Formula, System, Theory, Remark, Result
amorphous indium zinc oxide with an atomic In:Zn ratio of 1:1, "In atom (with a share of the trapped electrons; neighbours O at 2.10, 2.13 and 2.24 Å; nearest metal In at 3.11 Å; 2.22 Å from the defect) at interstitial H (charge -1; as a hydroxyl; nearest metals In at 2.2 Å, Zn at 2.3 Å, Zn at 2.3 Å, Zn at 2.5 Å and Zn at 2.8 Å)", DFT-r2SCAN, "such values missed their lab check, which had only other elements; a learned potential made the glass; it may ionize in a larger cell; metals trap two of the electrons, and in HSE06 such forms are almost never as stable as charge +1", quadrupole coupling constant C_Q of ¹¹⁵In -265 MHz; electric-field-gradient (EFG) asymmetry η 0.84
amorphous In-Ga-Zn-O (In:Ga:Zn = 2:1:3), "In atom (bonded to 5 O and 1 H; to 6 O without the defect; 2.00 Å from the defect) at an O vacancy holding one H (charge -1; as H on metal; the missing O was bonded to 2 In and 2 Zn; nearest metals In at 2.2 Å, In at 2.3 Å, Zn at 2.4 Å, Ga at 2.9 Å and Zn at 3.0 Å)", HSE06 on r2SCAN geometries, "such values missed their lab check, which had only other elements; a learned potential made the glass; it may ionize in a larger cell; metals trap two of the electrons, and in HSE06 such forms are almost never as stable as charge +1", quadrupole coupling constant C_Q of ¹¹⁵In -179 MHz